We ran HSE06 on Mg substituting for Hf in monoclinic hafnia (total magnetization (μB): 2 for q = +2, 1 for q = +1) (remark: the same atoms are lower as another defect) and found that its mass-weighted displacement ΔQ between charge states +2 and +1 is 3.23 amu^½ Å and its maximum atomic displacement between charge states +2 and +1 is 0.14 Å. We ran rev-vdW-DF2 on the CCHCHCO adsorbate on Rh(211) and found that its minimum bond length from adsorbed-species carbon to surface rhodium is 1.99 Å, its minimum bond length from adsorbed-species oxygen to surface rhodium is 2.12 Å, its length of the longest C-C bond within the adsorbed species is 1.49 Å, its intramolecular C–H bond length of the adsorbed species is 1.10 Å and its intramolecular C–O bond length of the adsorbed species is 1.28 Å. When an O atom (bonded to 3 In; to 3 In and 1 Zn without the defect; 3.10 Å from the defect) at an O vacancy holding one H (charge -1; as H on metal; the missing O was bonded to 1 In and 2 Zn; nearest metals Zn at 1.2 Å, In at 1.9 Å, Zn at 2.1 Å, Ga at 3.1 Å and Zn at 3.7 Å) in InGaZnO4 (amorphous, low density, 5.53 g/cm³) is calculated with HSE06 on r2SCAN geometries (remark: such values missed their lab check; a learned potential made the glass; metals trap two of the electrons, and in HSE06 such forms are almost never as stable as charge +1; includes a lasting rearrangement of the glass; the sign means little, as η is near 1), the ¹⁷O quadrupolar coupling constant C_Q is 4.69 MHz. When the coincidence interface of Cu(111) with N-terminated WC-type TaN(0001) (coincidence-site match of 4:3 surface cells, θ = 30°, TaN strain -0.6%, -0.6%) is calculated with RPBE (remark: not checked against measurements; an idealized interface), the Wcl inside Cu (interfacial Cu layer stays attached) is 2.45 J/m2.